Within optB88-vdW//rev-vdW-DF2, HCOOH* → CHOH* + O* on Rh(111) already carrying 6.0 × 10¹⁴ Cl adatoms/cm² (1.01 nm² cell) (remark: not checked against measurements) is found to have an energy change of the surface reaction, each species adsorbed on its own of 0.80 eV. Within HSE06-D3(BJ)//r2SCAN+rVV10, the reaction Hf(NMe2)4 → HfC8H24N4(H2)* (in which the surface's O-H bond parts, with what it took from the surface in brackets; Hf(NMe2)4 = tetrakis(dimethylamido)hafnium) on amorphous WO3 with 4.1 OH/nm² (model of the native oxide on W) (1.46 nm² cell) (remark: not checked against measurements; one patch of a glass that a learned potential made) is found to have an adsorbed-product state energy with respect to the isolated reactants of -3.72 eV. the reaction AlH(acac)* → Al(acac)* + H* on Co(0001) (acac: acetylacetonate) was studied in RPBE//rev-vdW-DF2 (remark: this method puts whole depositions too far uphill), where its energy change of the surface reaction, each species adsorbed on its own equals -0.10 eV. Within optB88-vdW//rev-vdW-DF2, the reaction Ti(CH3CH(CH3)O)(NH3)* → Ti(CH3CH(CH3)O)(NH2)* + H* on N/Ti-terminated TiN(100) (remark: this method puts whole depositions too far uphill) is found to have an energy change of the surface reaction, each species adsorbed on its own of -0.96 eV. Within RPBE//r2SCAN+rVV10, the reaction CF3C2H4SH → C3H4F3S* + H* (by C-H scission) on W(110) (clean surface) (1.13 nm² cell) (remark: not checked against measurements) is found to have an energy change from isolated reactants to adsorbed products, surface annealed of -0.63 eV. Al/Co-terminated CoAl(110): Al(CH2CHCH2)(N(CH3)2)* -> Al(CH2CHCH2)* + N(CH3)2* was studied in RPBE//rev-vdW-DF2 (remark: this method puts whole depositions too far uphill), where its energy change of the surface reaction, each species adsorbed on its own equals 0.41 eV. The reaction Cl* + H* → HCl(g) (recombinative desorption) at the two atoms of one dimer (Si-Cl and Si-H) on otherwise Cl-terminated Si(001)-(2×1) (2.36 nm² cell) was studied in r2SCAN+rVV10 (remark: not checked against measurements), where its ΔE_rxn (separated products) equals 3.04 eV, its ΔE(ads. products), pre-desorption reaction energy equals 2.48 eV and its E_des of the gaseous product equals 0.56 eV. Within HSE06-D3(BJ)//r2SCAN+rVV10, the reaction O-H* + RuCp2 → O-Ru(C5H5)* + CpH (RuCp2 = bis(cyclopentadienyl)ruthenium) at a full inhibitor layer of bis(dimethylamino)dimethylsilane (bound by SiMe2(NMe2)2 + H* → SiC4H12N* + C2H7N; 2.1 per nm²) on a-SiO2 with an OH site density of 4.1 sites/nm² (1.45 nm² cell) (remark: not checked against measurements; one patch of a glass that a learned potential made; the separated products may be too high; the slab has a lower form) is found to have a net reaction energy with reactants and products at infinite separation of 2.32 eV. the reaction CH3C(CH2)NCCH* → CH3C(CH)NCCH* + H* on Co/Si-terminated CoSi(100) was studied in optB88-vdW//rev-vdW-DF2 (remark: not checked against measurements), where its energy change of the surface reaction, each species adsorbed on its own equals 0.19 eV. The reaction H* + H* → H2(g) (recombinative desorption; both atoms leave one Ge atom) with both atoms from the first of two neighbouring top atoms that aren't dimerised (GeH-H and SnH-H) on H-terminated Ge(001)-(2×1) (2.56 nm² cell) was studied in RPBE//r2SCAN+rVV10 (remark: not checked against measurements), where its ΔE_rxn (separated products) equals 0.21 eV and its ΔE(ads. products), pre-desorption reaction energy equals 0.69 eV. The reaction SnCl2(g) → SnCl2* (addition to dangling bonds; the Sn atom bridges the two sites) at the two atoms of one dimer (bare Ge and bare Ge) on otherwise H-covered Si(001)-2×1 (2.36 nm² cell) was studied in rev-vdW-DF2//r2SCAN+rVV10 (remark: not checked against measurements), where its final-state energy referenced to the separated reactants equals -0.98 eV. the surface reaction MoBr3_ads → MoBr2_ads + Br_ads on single-crystal Mo(111) was studied in rev-vdW-DF2 (remark: this method puts whole depositions too far uphill), where its energy change of the surface reaction, each species adsorbed on its own equals -0.17 eV. the reaction CH3CHCHC* → CH2CHCHC* + H* on Ir(211) was studied in rev-vdW-DF2 (remark: not checked against measurements), where its energy change of the surface reaction, each species adsorbed on its own equals -0.61 eV. Within r2SCAN+rVV10, the reaction MoO2Cl2 → MoO2Cl* + Cl* at a full inhibitor layer of acetylacetone (enol) (bound by Hacac → C5H7O2* + ½ H2; 2.5 per nm²), less one molecule per cell, on bare Ru(0001) (1.57 nm² cell) (remark: not checked against measurements) is found to have an adsorbed-product state energy with respect to the isolated reactants of -3.50 eV. Within optB88-vdW//rev-vdW-DF2, the elementary step *SiCl3OC(CH3)(CHC(CH3)(O)) → *SiCl2OC(CH3)(CHC(CH3)(O)) + *Cl on the Si termination of RhSi(011) (structure type MnP, cell axes b < a < c) (remark: not checked against measurements; a lower, chelated state may have been missed) is found to have an energy change of the surface reaction, each species adsorbed on its own of -1.26 eV. Within r2SCAN+rVV10//rev-vdW-DF2, the elementary step CF3C(O)CC(CF3)O* + * → CF2C(O)CC(CF3)O* + F* on θ-CuAl2(001) with Al termination (remark: not checked against measurements) is found to have an energy change of the surface reaction, each species adsorbed on its own of -1.52 eV.